DFT results

Formula	Space group	System	Theory	Remark	Result
Ba2TiGe2O8	P4bm	-	r2SCAN meta-GGA	-	powder SHG coefficient 3.09 pm/V; maximum second-order NLO coefficient d for co-polarized fundamental and SH waves 3.54 pm/V; Miller's ratio 0.261 pm/V
rhombohedral KS2Sc	R-3m	-	r2SCAN meta-GGA	-	electron Fröhlich coupling constant 1.92; polaronic binding energy of a conduction electron 83 meV; conduction-band polaron mass 1.1 m_e; Fröhlich electron-phonon coupling parameter for holes 1.83; stabilisation energy of the hole polaron 78 meV; m_pol (holes) 1.1 m_e
hexagonal CaCoOS	P63mc	for T = 600 K	r2SCAN meta-GGA	-	phonon thermal conductivity along the a axis 4.8 W/m-K; lattice thermal conductivity along [010] 4.8 W/m-K; LTC along the c-axis 3.1 W/m-K
triclinic Ba2F18Zn7	P-1	-	r2SCAN meta-GGA	-	total (electronic + ionic) dielectric constant 9.5
monoclinic As2PSb	Pm	-	r²SCAN+rVV10	-	mean phonon frequency ⟨ω⟩ for Sb atoms 109 1/cm; mean phonon frequency ⟨ω⟩ for As atoms 147 1/cm; mean phonon frequency ⟨ω⟩ for P atoms 257 1/cm
orthorhombic CoSiZr	Pnma	-	r2SCAN meta-GGA	-	highest phonon frequency ω_max 421 1/cm; average phonon frequency ⟨ω⟩ 234 1/cm; Debye temp. (from avg. phonon frequency) 449 K; largest phonon DOS gap 69 1/cm; ZPVE 43.5 meV per atom; specific heat c_v at 298 K 0.373 J/g·K
trigonal lithium silicofluoride (Li2SiF6)	P321	-	r2SCAN meta-GGA	without LO-TO splitting	maximum zone-center phonon frequency (no LO-TO splitting) 802 1/cm
tetragonal BiIrMnO6	P42nm	for T = 600 K	r²SCAN+U	-	third-order force as a percentage of the second-order force for classical thermal displacements 22; four-phonon scattering as a percentage of all scattering of heat-carrying phonons 11; wave-like tunneling share of κ_L in percent 28
monoclinic Cu2NiO5Si	C2/m	-	r²SCAN+U	-	vibrational free energy F_vib at T = 50 K 75 meV per atom; vibrational free energy F_vib at T = 100 K 74 meV per atom; vibrational free energy F_vib at T = 200 K 66 meV per atom; vibrational free energy F_vib at T = 298 K 51 meV per atom; vibrational free energy F_vib at T = 600 K -30 meV per atom; vibrational free energy F_vib at T = 1000 K -191 meV per atom
trigonal Ba2H6Mg	P-3m1	-	r2SCAN meta-GGA	-	highest phonon frequency ω_max 1245 1/cm; average phonon frequency ⟨ω⟩ 597 1/cm; Debye temp. (from avg. phonon frequency) 1145 K; largest phonon DOS gap 157 1/cm; ZPVE 111.0 meV per atom; specific heat c_v at 298 K 0.398 J/g·K
monoclinic AgAlSTe	Cc	for T = 300 K	r²SCAN+rVV10	-	lattice thermal conductivity κ_L 1.1 W/m-K; isotopically pure lattice thermal conductivity 1.1 W/m-K; lattice thermal conductivity at a grain size of 100 nm 0.77 W/m-K; lattice heat diffusivity 0.71 mm²/s; constant-volume heat capacity 1.50 MJ/(m³ K); heat-capacity-weighted phonon–phonon linewidth in per cent of frequency 3.3
trigonal AgO6TaTe	P-31c	for T = 600 K	r2SCAN meta-GGA	-	median mean free path Λ of thermal energy carriers 3.2 nm; median group speed of heat-conducting phonon modes 2.1 km/s; thermal-conductivity-weighted median phonon lifetime 1.4 ps
monoclinic CdSe3Zn2	Cc	electrons as charge carriers	r²SCAN + spin-orbit coupling	-	S (600 K, doping 1e+18 cm⁻³) -314 μV/K; S (600 K, doping 1e+19 cm⁻³) -139 μV/K; S (600 K, doping 1e+20 cm⁻³) -43 μV/K
monoclinic AsBFH4NO4	Cc	-	r²SCAN+rVV10 and r²SCAN	signs depend on the cell's orientation	piezoelectric strain constant d11 -0.1 pC/N; piezoelectric strain constant d12 0.6 pC/N; piezoelectric strain constant d13 0.8 pC/N; piezoelectric strain constant d15 -0.3 pC/N; piezoelectric strain constant d24 0.4 pC/N; piezoelectric strain constant d26 4.2 pC/N
orthorhombic Al3O7SrY	Cmm2	electrons as charge carriers	r²SCAN + spin-orbit coupling	-	maximum power factor per unit relaxation time (PF/τ) at 300 K 2.8 ×10¹⁰ W/(m K² s); maximum power factor per unit relaxation time (PF/τ) at 600 K 7.7 ×10¹⁰ W/(m K² s); maximum power factor per unit relaxation time (PF/τ) at 900 K 13 ×10¹⁰ W/(m K² s)
kalsilite (KAlSiO4)	P63	electrons	HSE06 + spin-orbit coupling	-	S (900 K, doping 1e+18 cm⁻³) -546 μV/K; S (900 K, doping 1e+19 cm⁻³) -349 μV/K; S (900 K, doping 1e+20 cm⁻³) -165 μV/K
La2TiO5	Pnma	electrons	r²SCAN + spin-orbit coupling	-	S (900 K, doping 1e+18 cm⁻³) -774 μV/K; S (900 K, doping 1e+19 cm⁻³) -576 μV/K; S (900 K, doping 1e+20 cm⁻³) -378 μV/K; S (900 K, doping 1e+21 cm⁻³) -186 μV/K
tetragonal AgGaSe4Zn2	I-42m	-	HSE06 hybrid DFT	-	ε_∞ 6.53; refractive index n 2.56; birefringence magnitude 0.007; below-gap reflectance 0.191; high-frequency polarizability α_∞ 29.4 Å³ per formula unit
monoclinic ClLa3O8Si2	C2/c	electrons as charge carriers	r²SCAN + spin-orbit coupling	The electrons are so heavy that they may hop rather than move in bands, which the calculation assumes	S (600 K, doping 1e+18 cm⁻³) -841 μV/K; S (600 K, doping 1e+19 cm⁻³) -643 μV/K; S (600 K, doping 1e+20 cm⁻³) -444 μV/K; S (600 K, doping 1e+21 cm⁻³) -244 μV/K
tetragonal CuGeMn2S4	I-42m	for T = 300 K	r2SCAN meta-GGA	-	phonon thermal conductivity along the a axis 2.5 W/m-K; lattice thermal conductivity along [010] 2.5 W/m-K; LTC along the c-axis 2.4 W/m-K
NdNbO4	C2/c	-	r2SCAN meta-GGA	4f levels left out	distance to the convex hull 0.0 meV per atom; mass density 6.22 g/cc
BaNiNpO6	C2	at 300 K	r²SCAN+U	-	median mean free path Λ of thermal energy carriers 18 nm; median group speed of heat-conducting phonon modes 2.2 km/s; thermal-conductivity-weighted median phonon lifetime 7.9 ps
hexagonal Bi2O6Sr	P63/mcm	hole carriers	r²SCAN + spin-orbit coupling	-	S (300 K, doping 1e+18 cm⁻³) 656 μV/K; S (300 K, doping 1e+19 cm⁻³) 458 μV/K; S (300 K, doping 1e+20 cm⁻³) 265 μV/K; S (300 K, doping 1e+21 cm⁻³) 108 μV/K
monoclinic GeTe6Ti	C2/m	-	HSE06 + spin-orbit coupling	-	lowest principal conductivity over scattering time at 300 K without doping 4.9e-05 ×10¹⁸ per Ω m s; lowest principal conductivity over scattering time at 600 K without doping 0.016 ×10¹⁸ per Ω m s; lowest principal conductivity over scattering time at 900 K without doping 0.14 ×10¹⁸ per Ω m s